DFT results

With rev-vdW-DF2, we obtain for BN (boron nitride) (Fmm2, no. 42) (3 GPa) a first-shell N bond distance (max.) of 1.446 Å and a volumetric change of -6.290 %.